Computed values

| Crystal | Space group | System | Theory | Remark | Result |
|---|---|---|---|---|---|
| 5-layer stack of InSe in AbbA CaaC AbbA CaaC AbbA stacking | - | site letters run upward through the stack, cations lowercase and anions uppercase | r2SCAN+rVV10 | - | interlayer gap d between layers 1 and 2 from the bottom, measured between facing atomic planes 3.126 Å; interlayer gap d between layers 2 and 3 from the bottom, measured between facing atomic planes 3.115 Å; interlayer gap d between layers 3 and 4 from the bottom, measured between facing atomic planes 3.115 Å; interlayer gap d between layers 4 and 5 from the bottom, measured between facing atomic planes 3.126 Å |
| the gas-phase dissociative electron attachment e⁻ + GeFBr2 → GeBr2⁻ + F | - | - | CCSD(T)//ωB97X-D3(BJ) | not checked against measurements | thermochemical threshold at 0 K 1.63 eV |
| clean Si(001)-(2×1) | - | reaction BH3(g) → BH2* + H* (dissociative adsorption; BH2 goes to the Sb atom and H to the Si atom) at the two atoms of one dimer (bare Si and bare Sb), lateral cell area of 2.36 nm² | RPBE//r2SCAN+rVV10 | r2SCAN+rVV10 missed its lab check on barriers; a higher saddle may lie on the way; other bonds change too | reverse activation energy 0.77 eV |
| tungstenite (tungsten disulfide) | P63/mmc, No. 194 | substitutional titanium on the tungsten site (Ti(W)) | DD-RSH-CAM | - | nearest-neighbor Ti-S distance (charge state 0) 2.38 Å; Ti off-site displacement, q = 0 0.01 Å; nearest-neighbor Ti-S distance (charge state -1) 2.38 Å; Ti off-site displacement, q = -1 0.01 Å; nearest-neighbor Ti-S distance (charge state -2) 2.39 Å; Ti off-site displacement, q = -2 0.02 Å |